Relaxed structures from a DFT study of CdTe (F-43m); in shear on (001) along [110]

They can include metastable forms, forms that only their symmetry keeps from distorting, and reference structures, such as a clean host or a free molecule. Many lattices were held, and may come from another functional.

The crystal (CdTe), relaxed in r2SCAN with its shear strain held at 1.4% and its other strains free:
{"group": "Cm", "cell": {"a": 7.973, "b": 4.635, "c": 4.634, "beta": 124.73}, "sites": [["Cd", "2a", 0, 0, 0.9981], ["Te", "2a", 0.25, 0.5, 0.2519]]}

The crystal (CdTe), relaxed in r2SCAN with its shear strain held at 3.5% and its other strains free:
{"group": "Cm", "cell": {"a": 7.898, "b": 4.633, "c": 4.631, "beta": 123.87}, "sites": [["Cd", "2a", 0.0001, 0, 0.9952], ["Te", "2a", 0.2499, 0.5, 0.2548]]}

The crystal (CdTe), relaxed in r2SCAN with its shear strain held at 7% and its other strains free:
{"group": "Cm", "cell": {"a": 7.786, "b": 4.627, "c": 4.611, "beta": 122.23}, "sites": [["Cd", "2a", 0.0008, 0, 0.9909], ["Te", "2a", 0.2492, 0.5, 0.2591]]}

The crystal (CdTe), relaxed in r2SCAN with its shear strain held at 10.5% and its other strains free:
{"group": "Cm", "cell": {"a": 7.681, "b": 4.625, "c": 4.578, "beta": 120.42}, "sites": [["Cd", "2a", 0.0022, 0, 0.9872], ["Te", "2a", 0.2478, 0.5, 0.2628]]}

The crystal (CdTe), relaxed in r2SCAN with its shear strain held at 14% and its other strains free:
{"group": "Cm", "cell": {"a": 7.59, "b": 4.619, "c": 4.539, "beta": 118.5}, "sites": [["Cd", "2a", 0.0037, 0, 0.9835], ["Te", "2a", 0.2463, 0.5, 0.2665]]}

The crystal (CdTe), relaxed in r2SCAN with its shear strain held at 17.5% and its other strains free:
{"group": "Cm", "cell": {"a": 7.512, "b": 4.61, "c": 4.492, "beta": 116.44}, "sites": [["Cd", "2a", 0.0057, 0, 0.98], ["Te", "2a", 0.2443, 0.5, 0.27]]}

The crystal (CdTe), relaxed in r2SCAN with its shear strain held at 21% and its other strains free:
{"group": "Cm", "cell": {"a": 7.451, "b": 4.599, "c": 4.438, "beta": 114.26}, "sites": [["Cd", "2a", 0.0079, 0, 0.9767], ["Te", "2a", 0.2421, 0.5, 0.2733]]}

The crystal (CdTe), relaxed in r2SCAN with its shear strain held at 24.5% and its other strains free:
{"group": "Cm", "cell": {"a": 7.396, "b": 4.589, "c": 4.384, "beta": 112.07}, "sites": [["Cd", "2a", 0.0104, 0, 0.9736], ["Te", "2a", 0.2396, 0.5, 0.2764]]}

The crystal (CdTe), relaxed in r2SCAN with its shear strain held at 28% and its other strains free:
{"group": "Cm", "cell": {"a": 7.363, "b": 4.572, "c": 4.328, "beta": 109.79}, "sites": [["Cd", "2a", 0.013, 0, 0.9705], ["Te", "2a", 0.237, 0.5, 0.2795]]}

The crystal (CdTe), relaxed in r2SCAN with its shear strain held at 31.5% and its other strains free:
{"group": "Cm", "cell": {"a": 7.345, "b": 4.556, "c": 4.275, "beta": 107.51}, "sites": [["Cd", "2a", 0.016, 0, 0.9683], ["Te", "2a", 0.234, 0.5, 0.2817]]}

The crystal (CdTe), relaxed in r2SCAN with its shear strain held at 35% and its other strains free:
{"group": "Cm", "cell": {"a": 7.346, "b": 4.544, "c": 4.231, "beta": 105.29}, "sites": [["Cd", "2a", 0.4807, 0.5, 0.0315], ["Te", "2a", 0.2693, 0, 0.7185]]}

The crystal (CdTe), relaxed in r2SCAN with its shear strain held at 38.5% and its other strains free:
{"group": "Cm", "cell": {"a": 7.553, "b": 4.558, "c": 4.271, "beta": 103.38}, "sites": [["Cd", "2a", 0.4752, 0.5, 0.0093], ["Te", "2a", 0.2748, 0, 0.7407]]}

The crystal (CdTe), relaxed in r2SCAN with its shear strain held at 36.75% and its other strains free:
{"group": "Cm", "cell": {"a": 7.382, "b": 4.54, "c": 4.219, "beta": 104.2}, "sites": [["Cd", "2a", 0.4788, 0.5, 0.0284], ["Te", "2a", 0.2712, 0, 0.7216]]}

The crystal (CdTe), relaxed in r2SCAN with its shear strain held at 33.65% and its other strains free:
{"group": "Cm", "cell": {"a": 7.35, "b": 4.549, "c": 4.25, "beta": 106.15}, "sites": [["Cd", "2a", 0.4821, 0.5, 0.0312], ["Te", "2a", 0.2679, 0, 0.7188]]}

The crystal (CdTe), relaxed in PBEsol with its shear strain held at 1.4% and its other strains free:
{"group": "Cm", "cell": {"a": 7.894, "b": 4.589, "c": 4.588, "beta": 124.73}, "sites": [["Cd", "2a", 0, 0, 0.998], ["Te", "2a", 0.25, 0.5, 0.252]]}

The crystal (CdTe), relaxed in PBEsol with its shear strain held at 3.5% and its other strains free:
{"group": "Cm", "cell": {"a": 7.82, "b": 4.588, "c": 4.581, "beta": 123.83}, "sites": [["Cd", "2a", 0.0003, 0, 0.9953], ["Te", "2a", 0.2497, 0.5, 0.2547]]}

The crystal (CdTe), relaxed in PBEsol with its shear strain held at 7% and its other strains free:
{"group": "Cm", "cell": {"a": 7.703, "b": 4.585, "c": 4.564, "beta": 122.25}, "sites": [["Cd", "2a", 0.001, 0, 0.991], ["Te", "2a", 0.249, 0.5, 0.259]]}

The crystal (CdTe), relaxed in PBEsol with its shear strain held at 10.5% and its other strains free:
{"group": "Cm", "cell": {"a": 7.599, "b": 4.582, "c": 4.534, "beta": 120.47}, "sites": [["Cd", "2a", 0.0022, 0, 0.9869], ["Te", "2a", 0.2478, 0.5, 0.2631]]}

The crystal (CdTe), relaxed in PBEsol with its shear strain held at 14% and its other strains free:
{"group": "Cm", "cell": {"a": 7.506, "b": 4.576, "c": 4.494, "beta": 118.53}, "sites": [["Cd", "2a", 0.0039, 0, 0.9832], ["Te", "2a", 0.2461, 0.5, 0.2668]]}

The crystal (CdTe), relaxed in PBEsol with its shear strain held at 17.5% and its other strains free:
{"group": "Cm", "cell": {"a": 7.428, "b": 4.568, "c": 4.447, "beta": 116.47}, "sites": [["Cd", "2a", 0.0058, 0, 0.9794], ["Te", "2a", 0.2442, 0.5, 0.2706]]}

The crystal (CdTe), relaxed in PBEsol with its shear strain held at 21% and its other strains free:
{"group": "Cm", "cell": {"a": 7.356, "b": 4.559, "c": 4.395, "beta": 114.35}, "sites": [["Cd", "2a", 0.008, 0, 0.9757], ["Te", "2a", 0.242, 0.5, 0.2743]]}

The crystal (CdTe), relaxed in PBEsol with its shear strain held at 24.5% and its other strains free:
{"group": "Cm", "cell": {"a": 7.3, "b": 4.548, "c": 4.335, "beta": 112.09}, "sites": [["Cd", "2a", 0.0106, 0, 0.9722], ["Te", "2a", 0.2394, 0.5, 0.2778]]}

The crystal (CdTe), relaxed in PBEsol with its shear strain held at 28% and its other strains free:
{"group": "Cm", "cell": {"a": 7.254, "b": 4.534, "c": 4.275, "beta": 109.81}, "sites": [["Cd", "2a", 0.0134, 0, 0.9685], ["Te", "2a", 0.2366, 0.5, 0.2815]]}

The crystal (CdTe), relaxed in PBEsol with its shear strain held at 31.5% and its other strains free:
{"group": "Cm", "cell": {"a": 7.222, "b": 4.517, "c": 4.216, "beta": 107.5}, "sites": [["Cd", "2a", 0.0164, 0, 0.9649], ["Te", "2a", 0.2336, 0.5, 0.2851]]}

The crystal (CdTe), relaxed in PBEsol with its shear strain held at 38.5% and its other strains free:
{"group": "Cm", "cell": {"a": 7.197, "b": 4.469, "c": 4.099, "beta": 102.85}, "sites": [["Cd", "2a", 0.4771, 0.5, 0.0427], ["Te", "2a", 0.2729, 0, 0.7073]]}

The crystal (CdTe), relaxed in PBEsol with its shear strain held at 35% and its other strains free:
{"group": "Cm", "cell": {"a": 7.204, "b": 4.497, "c": 4.159, "beta": 105.19}, "sites": [["Cd", "2a", 0.4804, 0.5, 0.0385], ["Te", "2a", 0.2696, 0, 0.7115]]}

The crystal (CdTe), relaxed in RPBE with its shear strain held at 1.4% and its other strains free:
{"group": "Cm", "cell": {"a": 8.173, "b": 4.75, "c": 4.749, "beta": 124.72}, "sites": [["Cd", "2a", 0, 0, 0.9984], ["Te", "2a", 0.25, 0.5, 0.2516]]}

The crystal (CdTe), relaxed in RPBE with its shear strain held at 3.5% and its other strains free:
{"group": "Cm", "cell": {"a": 8.095, "b": 4.749, "c": 4.747, "beta": 123.87}, "sites": [["Cd", "2a", 0.0001, 0, 0.9959], ["Te", "2a", 0.2499, 0.5, 0.2541]]}

The crystal (CdTe), relaxed in RPBE with its shear strain held at 7% and its other strains free:
{"group": "Cm", "cell": {"a": 7.979, "b": 4.746, "c": 4.729, "beta": 122.26}, "sites": [["Cd", "2a", 0.0007, 0, 0.9923], ["Te", "2a", 0.2493, 0.5, 0.2577]]}

The crystal (CdTe), relaxed in RPBE with its shear strain held at 10.5% and its other strains free:
{"group": "Cm", "cell": {"a": 7.875, "b": 4.744, "c": 4.701, "beta": 120.49}, "sites": [["Cd", "2a", 0.002, 0, 0.9893], ["Te", "2a", 0.248, 0.5, 0.2607]]}

The crystal (CdTe), relaxed in RPBE with its shear strain held at 14% and its other strains free:
{"group": "Cm", "cell": {"a": 7.786, "b": 4.74, "c": 4.664, "beta": 118.57}, "sites": [["Cd", "2a", 0.0036, 0, 0.9866], ["Te", "2a", 0.2464, 0.5, 0.2634]]}

The crystal (CdTe), relaxed in RPBE with its shear strain held at 17.5% and its other strains free:
{"group": "Cm", "cell": {"a": 7.712, "b": 4.733, "c": 4.623, "beta": 116.56}, "sites": [["Cd", "2a", 0.0054, 0, 0.9841], ["Te", "2a", 0.2446, 0.5, 0.2659]]}

The crystal (CdTe), relaxed in RPBE with its shear strain held at 21% and its other strains free:
{"group": "Cm", "cell": {"a": 7.654, "b": 4.725, "c": 4.579, "beta": 114.45}, "sites": [["Cd", "2a", 0.0076, 0, 0.9822], ["Te", "2a", 0.2424, 0.5, 0.2678]]}

The crystal (CdTe), relaxed in RPBE with its shear strain held at 24.5% and its other strains free:
{"group": "Cm", "cell": {"a": 7.62, "b": 4.715, "c": 4.534, "beta": 112.28}, "sites": [["Cd", "2a", 0.0103, 0, 0.9815], ["Te", "2a", 0.2397, 0.5, 0.2685]]}

The crystal (CdTe), relaxed in RPBE with its shear strain held at 28% and its other strains free:
{"group": "Cm", "cell": {"a": 7.634, "b": 4.705, "c": 4.501, "beta": 110.07}, "sites": [["Cd", "2a", 0.0139, 0, 0.9847], ["Te", "2a", 0.2361, 0.5, 0.2653]]}

The crystal (CdTe), relaxed in RPBE with its shear strain held at 31.5% and its other strains free:
{"group": "Cm", "cell": {"a": 8.01, "b": 4.729, "c": 4.818, "beta": 109.72}, "sites": [["Cd", "2a", 0.0226, 0, 0.0302], ["Te", "2a", 0.2274, 0.5, 0.2198]]}

The crystal (CdTe), relaxed in RPBE with its shear strain held at 29.75% and its other strains free:
{"group": "Cm", "cell": {"a": 7.695, "b": 4.703, "c": 4.51, "beta": 109.05}, "sites": [["Cd", "2a", 0.0166, 0, 0.9917], ["Te", "2a", 0.2334, 0.5, 0.2583]]}

The crystal (CdTe), relaxed in RPBE with its shear strain held at 28.88% and its other strains free:
{"group": "Cm", "cell": {"a": 7.654, "b": 4.703, "c": 4.498, "beta": 109.53}, "sites": [["Cd", "2a", 0.015, 0, 0.9869], ["Te", "2a", 0.235, 0.5, 0.2631]]}

The crystal (CdTe), relaxed in RPBE with its shear strain held at 26.73% and its other strains free:
{"group": "Cm", "cell": {"a": 7.628, "b": 4.706, "c": 4.507, "beta": 110.83}, "sites": [["Cd", "2a", 0.0124, 0, 0.9829], ["Te", "2a", 0.2376, 0.5, 0.2671]]}
